Computed values

orthorhombic In<sub>2</sub>NiCa (space group Cmcm, No. 63), r²SCAN geometry, a < c < b setting by PBEsol + Boltzmann transport with a constant relaxation time (remark: the same calculation in r2SCAN missed its lab check on Hall coefficients for a constant mean free path; a component's sign depends on the scattering that is assumed) => ordinary R<sub>H</sub> (B ∥ a, B → 0, 295 K) 0.295 ×10⁻¹⁰ m³/C, ordinary Hall coefficient for B ∥ b and ω<sub>cτ</sub> ≪ 1 at 295 K (R<sub>H</sub> < 0 for electrons) 2.76 ×10⁻¹⁰ m³/C, ordinary Hall coefficient R<sub>0</sub> in the low-field limit (T = 295 K, H ∥ c, negative for electrons) -0.116 ×10⁻¹⁰ m³/C, direction-averaged initial slope dρ_H/dB of the ordinary Hall resistivity at 295 K (negative if electron-like) 0.978 ×10⁻¹⁰ m³/C
the reaction 2 AlH3(N(CH3)3)(g) + 2 MoOCl4(g) → Mo(s) + MoO2Cl2(g) + 2 AlCl3(g) + 2 N(CH3)3(g) + 3 H2(g) by rev-vdW-DF2 (remark: this method missed its lab check, putting depositions too far uphill) => electronic reaction energy ΔE<sub>r</sub> -4.88 eV, reaction free energy ΔG(T = 200 °C, p<sub>i</sub> = 1 bar for each gas) -7.55 eV, reaction free energy ΔG(T = 300 °C, p<sub>i</sub> = 1 bar for each gas) -8.07 eV, reaction free energy ΔG(T = 400 °C, p<sub>i</sub> = 1 bar for each gas) -8.58 eV
aqueous cleavage of the Hf-O bond of Hf(OH)3-OAl(OH)2(H2O) (a cluster model of doped or mixed HfO2) by HF, 3 extra explicit H2O, [etchant] = 1 M, incoming ligand coordinates to the metal first by LC-ωPBE-D3(BJ)/SMD//B3LYP-D4 (remark: this method missed its lab check; the change with temperature is unreliable; the metal has fewer neighbors than in many solids, so may react far more easily than its film; the metal may hold too few waters; ωB97M-V's barriers on metals are below measured ones; forms with a further bridge, which can be much lower, were left out) => log10 of the pseudo-first-order Eyring rate constant per bond in s⁻¹ at 80 °C and 1 mol/L etchant 4.6
TiCl<sub>4</sub>* on Si-terminated C54-TiSi<sub>2</sub>(111) precovered by Cl* at 5.9 nm⁻², surface cell area 1.36 nm² by rev-vdW-DF2 (remark: the surface itself rearranges; the layer rearranges into a higher form than its reference, and a lower one may exist) => net adsorbate charge (Bader partitioning of the electron density) -0.81 e, adsorption-induced work function shift Δφ 0.04 eV, highest harmonic wavenumber of the adsorbate 413 cm-1
amorphous In-Ga-O with In:Ga = 1:1, In atom (neighbours O at 2.05, 2.09, 2.12 and 2.17 Å; nearest metal Ga at 3.00 Å; 2.14 Å from the defect) with the most spin in its sphere at an O vacancy (charge +1; the missing O was bonded to 3 In and 1 Ga; nearest metals Ga at 2.1 Å, In at 2.1 Å, In at 2.3 Å, In at 2.5 Å and Ga at 3.3 Å) by LAK on r2SCAN geometries (remark: a learned potential made the glass; this form is never the stable one in HSE06) => s-orbital spin population in the atom's PAW sphere 0.077 electrons, atomic p spin population (PAW sphere) 0.077 electrons, spin-up minus spin-down d occupation in the atom's PAW sphere 0.006 electrons
amorphous InGaZnO<sub>4</sub> generated with a cooling rate of 270 K/ps, Zn atom (bonded to 4 O; 3.42 Å from the defect) at interstitial H (charge +1; as a hydroxyl; nearest metals Zn at 2.3 Å, In at 2.6 Å, Ga at 2.6 Å, Zn at 2.7 Å and In at 3.0 Å) by r2SCAN (remark: not checked against measurements; a learned potential made the glass; without the cell's charged background, about 0.2 eV higher per unit of positive charge; with the core hole its sign may differ) => initial-state contribution to the Zn 1s binding energy shift from the average over Zn atoms in the defect-free film -0.28 eV, initial-state Zn 1s core-level shift (CLS) from the same atom's binding energy in the pristine structure -0.21 eV
the gas-phase dissociative electron attachment e⁻ + BMe2(NHMe) → BMe2⁻ + NHMe by PBE0-D3(BJ)//ωB97X-D3(BJ) (remark: not checked against measurements) => 0 K thermochemical limit for the reaction 5.52 eV
unimolecular decomposition of the free VO<sub>2</sub>Br cation to Br + VO<sub>2</sub>⁺ by ωB97M-V//ωB97X-D3(BJ) (remark: not checked against measurements) => ΔE of dissociation at 0 K 1.49 eV
Si–Ge bond cleavage in SiHF<sub>2</sub>-GeH<sub>3</sub> (a cluster model of SiGe) by OH⁻ in aqueous solution, 3 extra explicit H2O, [etchant] = 1 M, associative pathway by ωB97M-V/SMD//B3LYP-D4 (remark: this method missed its lab check; no saddle was found, so a constrained structure stands in for it) => electronic energy of TS1 (Si–O bond formation and H transfer) relative to the separated reactants -24.7 kJ/mol
In-Ga-Zn oxide (amorphous, 3:1:1 metal atomic ratio), Zn atom (bonded to 4 O; 2.56 Å from the defect) at an O vacancy holding two H (charge +2; as one H on metal and a hydroxyl; the missing O was bonded to 1 In and 3 Zn; nearest metals In at 2.0 Å, Zn at 2.1 Å, Zn at 2.3 Å, Zn at 2.8 Å and Zn at 3.1 Å) by r2SCAN (remark: such values missed their lab check; a learned potential made the glass) => C_Q(⁶⁷Zn) 8.4 MHz, η<sub>Q</sub> 0.45
cubic carbon (space group Fd-3m, No. 227), platinum on a lattice site, q = +2, defect density 1×10²⁰ cm⁻³, without phonon-carrier scattering by HSE06 (partly with r2SCAN force constants) + T-matrix and Boltzmann transport (remark: the same calculation in r2SCAN missed its lab check on dopants that give free carriers; from a small supercell, whose images affect the defect strongly) => mean rate of pure mass-difference scattering of phonons by defects at 4 THz 30 ns⁻¹, mean rate of pure mass-difference scattering of phonons by defects at 6 THz 1600 ns⁻¹, mean rate of pure mass-difference scattering of phonons by defects at 8 THz 230 ns⁻¹, mean rate of pure mass-difference scattering of phonons by defects at 12 THz 76 ns⁻¹, mean rate of pure mass-difference scattering of phonons by defects at 16 THz 55 ns⁻¹, mean rate of pure mass-difference scattering of phonons by defects at 24 THz 75 ns⁻¹
NiAl (space group Pm-3m), cleavage on the (211) plane, cut between atomic planes 1.17 Å apart, with Ni and Al outermost on both sides by r2SCAN (remark: not checked against measurements) => relaxed work of separation W<sub>sep</sub> in the 1×1 surface cell (both surfaces combined) 4.36 J/m², rigid W<sub>sep</sub> (both faces together, unrelaxed) 4.64 J/m², peak tensile stress in unrelaxed cleavage 28.9 GPa, critical opening δ<sub>c</sub> at peak cohesive stress 0.6 angstrom, unrelaxed cleavage energy per broken bond 0.36 eV
decomposition of chemisorbed or physisorbed CH<sub>3</sub>C(CH<sub>2</sub>)CH<sub>3</sub> to surface-bound CH<sub>3</sub>C(CH<sub>2</sub>)CH<sub>2</sub> and H on N/Ti-terminated TiN(100) by r2SCAN+rVV10//rev-vdW-DF2 (remark: the same calculation in rev-vdW-DF2 missed its lab check) => energy barrier for the surface reaction from the adsorbed initial state 1.14 eV, E<sub>TS</sub> relative to the gas-phase reactant 0.35 eV
gas-phase ion-pair dissociation e⁻ + SeO<sub>2</sub>Cl → SeO<sub>2</sub>⁺ + Cl⁻ + e⁻ by B2GP-PLYP-D3(BJ)//ωB97X-D3(BJ) (remark: not checked against measurements) => 0 K thermochemical limit for the reaction 8.75 eV
bare Ru(0001), trichloro(cyclopentadienyl)hafnium adsorbed on a full inhibitor layer of acetic acid (bound by AcOH → C2H3O2* + ½ H2; 7.6 per nm²), 1.57 nm² cell, gas at 10 Pa by transition-state theory on rev-vdW-DF2//r2SCAN+rVV10 (remark: not checked against measurements; with estimated vibrations) => log10 of the equilibrium fractional coverage by the intact molecule at 250 °C, ignoring reactions -11.2
bare Ir(111), C atom (in CH3; bonded to 3 H, and to 2 Ir of the surface; one of 2 alike) of reacted SiMe3(NHSiMe3) (split into C4H13NSi2 (on Ir) and 2 × CH3 (on Ir)), coverage 0.98 per nm² by PBEsol ΔSCF on r2SCAN+rVV10 geometries (remark: its lab check passed, but had no case like this; other products may be lower) => C 1s binding energy (referenced to the Fermi level, calibrated to one measured line) 284.55 eV
CH<sub>2</sub>OH/Co(0001) by rev-vdW-DF2 (remark: this method missed its lab check) => ΔE<sub>form</sub> with CH<sub>4</sub>, H<sub>2</sub>O and H<sub>2</sub> gases as the energy reference 1.18 eV
dissociation of adsorbed AlH(CH<sub>3</sub>)Cl into AlH(CH<sub>3</sub>)* and Cl* on Al-terminated Al<sub>3</sub>Ta(110) by RPBE//rev-vdW-DF2 => energy barrier for the surface reaction from the adsorbed initial state 0.36 eV, E<sub>TS</sub> relative to the gas-phase reactant -0.97 eV
In-Ga-Zn oxide (amorphous, 1:2:1 metal atomic ratio), In atom (neighbours O at 2.06, 2.07, 2.17 and 2.29 Å; H at 1.77 Å; nearest metal Ga at 3.07 Å; 1.77 Å from the defect) at an O vacancy holding two H (charge 0; as two H on metals; the missing O was bonded to 3 In; nearest metals In at 2.1 Å, In at 2.1 Å, In at 2.1 Å, Ga at 3.2 Å and Zn at 3.7 Å) by HSE06 on r2SCAN geometries (remark: such values missed their lab check, which had only other elements; a learned potential made the glass) => indium-115 quadrupolar coupling C_Q -278 MHz, η<sub>Q</sub> 0.75
gas-phase reaction HfF3(OH) → HfF3 + OH by PBE0-D3(BJ) => d(Hf-O) to the leaving ligand in the reactant 1.889 angstrom, Wiberg-Mayer bond order to the leaving group (total) 1.07, relaxed stretching force constant of the bond being broken 473 N/m, q<sub>Bader</sub>(leaving ligand) in the reactant -0.65 e, non-ZPE-corrected dissociation energy to fragments in their unrelaxed geometries 569 kJ/mol
rutile TiO2 with 2 Sc for Ti and 1 O vacancy in 8 formula units, lowest arrangement found, (110) film at +2% biaxial strain, space group Imm2, the ideal rutile cell's axes a ≤ b, single domain at 0 K and fixed strain by LDA (remark: the same calculation in r2SCAN+rVV10 missed its lab check; functionals disagree on whether it's polar; for one orientation of the dopants; r2SCAN+rVV10 missed a lab check of how strain shifts anatase's soft mode; undoped rutile TiO2 comes out much too soft) => out-of-plane polarization change ΔP<sub>⊥</sub> under a field of 1 MV/cm applied in the softer sense 2.27 μC cm⁻², dielectric energy storage density under 1 MV/cm perpendicular to the film for the softer field sign 1.16 J/cm³
the gas-phase reaction ZnH(NH2) → Zn + NH3 by transition-state theory on CCSD(T)//PBE0-D3(BJ) (remark: not checked against measurements) => log10[k∞(200 °C)/s⁻¹] -15.8, log10[k∞(300 °C)/s⁻¹] -10.7, log10[k∞(400 °C)/s⁻¹] -7.1
gas-phase dissociation Ru(PhEt)(C4H6)⁺ → Ru(C4H6) + PhEt⁺, PhEt: ethylbenzene, ligand: butadiene by ωB97M-V//ωB97X-D3(BJ) (remark: not checked against measurements) => ΔE of dissociation at 0 K 5.50 eV
orthorhombic FeTaP (space group Pnma, No. 62), r2SCAN-relaxed structure, b < a < c by r2SCAN + Boltzmann transport with a constant relaxation time (remark: this method missed its lab check on Hall coefficients for a constant mean free path) => ordinary R<sub>H</sub> (B ∥ a, B → 0, 295 K) -8.52 ×10⁻¹⁰ m³/C, ordinary Hall coefficient for B ∥ b and ω<sub>cτ</sub> ≪ 1 at 295 K (R<sub>H</sub> < 0 for electrons) 1.15 ×10⁻¹⁰ m³/C, ordinary Hall coefficient R<sub>0</sub> in the low-field limit (T = 295 K, H ∥ c, negative for electrons) -12.6 ×10⁻¹⁰ m³/C, direction-averaged initial slope dρ_H/dB of the ordinary Hall resistivity at 295 K (negative if electron-like) -6.64 ×10⁻¹⁰ m³/C
w-AlN:Lu with Lu at 4.17% of cation sites, fully relaxed, single Al<sub>46</sub>Lu<sub>2</sub>N<sub>48</sub> SQS by HSE06 (remark: this method missed its lab check) => calculated VBM–CBM gap (counting any defect levels) 5.45 eV
one In atom on free-standing monolayer 1H-WSe2 with two neighbouring Se vacancies in the upper face, where it lands from above by r2SCAN+rVV10 (remark: this method missed its lab check) => z coordinate relative to the sheet's mid-plane 2.84 angstrom
gas-phase electron-impact dissociative ionization e + BaI<sub>2</sub> → BaI⁺ + I + 2e by B2GP-PLYP-D3(BJ)//ωB97X-D3(BJ) (remark: not checked against measurements) => 0 K thermochemical limit for the reaction 8.68 eV
the gas-phase abstraction RuCl4 + H → RuCl3 + HCl by ωB97M-V//ωB97X-D3(BJ) => Eckart tunneling factor at the highest transition state (100 °C, quartet path) 1, Eckart tunneling factor at the highest transition state (200 °C, quartet path) 1, Eckart tunneling factor at the highest transition state (300 °C, quartet path) 1, Eckart tunneling factor at the highest transition state (400 °C, quartet path) 1
amorphous In-Ga-Zn oxide (In:Ga:Zn = 1:3:2), O atom (bonded to 2 Ga and 1 Zn; 3.08 Å from the defect) at interstitial H (charge +1; as a hydroxyl; nearest metals Zn at 2.4 Å, In at 2.4 Å, Zn at 2.5 Å, Zn at 2.7 Å and Zn at 2.7 Å) by r2SCAN (remark: such values missed their lab check; a learned potential made the glass) => ¹⁷O C_Q 4.73 MHz, η<sub>Q</sub> 0.14
an isolated pair of neutral Ne and Ba atoms, lowest electronic state found, head-on collision, by centre-of-mass energy by scalar-relativistic CCSD(T) (remark: not checked against measurements; the basis may hold a barely bound electron too tightly) => r<sub>min</sub> at 3000 eV 0.3402 angstrom
NbOI<sub>2</sub>-structured monolayer NbOBr<sub>2</sub>, paraelectric structure with the lattice parameters of the polar phase, at a biaxial strain of -4% by LDA (remark: not checked against measurements; it has no polar well) => energy relative to the polar phase 0.0 meV per 8-atom cell
gaseous Zn(MeCp)⁺, cation of: (methylcyclopentadienyl)zinc by ωB97M-V//ωB97X-D3(BJ) => ground state multiplicity M 1